Calculated properties

[LAK with a full core hole on r2SCAN geometries] amorphous mixed oxide of indium, gallium and zinc in the atomic proportions 3:1:1, random O atom, free of defects (remark: such values missed their lab check; a learned potential made the glass): O K-edge absorption centroid (528–548 eV, 1 eV broadening, calibrated to the measured ZnO peak, minimum over 64 sites) = 537.88 eV, normalized first moment of the O K-edge XAS over 528–548 eV (1 eV broadening, energy axis aligned to the experimental ZnO peak, highest of 64 sites) = 538.99 eV, 1σ scatter in the centre of gravity of the oxygen K-edge absorption among 64 sites = 0.23 eV, center of gravity of the O K-edge absorption between 528 and 548 eV, averaged over the 15 sites with 2 In and 1 Ga nearest neighbors (1 eV broadening, calibrated against the experimental ZnO peak) = 538.37 eV, O K-edge XAS centroid (528–548 eV, 1 eV broadening, calibrated to the measured ZnO peak, averaged over the 7 O sites bonded to 2 In, 1 Ga and 1 Zn) = 538.55 eV, center of gravity of the O K-edge absorption between 528 and 548 eV, averaged over the 5 sites with 2 In and 2 Zn nearest neighbors (1 eV broadening, calibrated against the experimental ZnO peak) = 538.39 eV